DFT results

Formula, Symmetry, Case, Theory, Calculated Eg [eV]
hafnium tantalum silicide HfTaSi, "P4/nmm, tetragonal", -, DFT-LDA, 0.0
CsSnSbBr6, P312, "(11-20) surface, 7.4 Å film", N12-SX, 3.7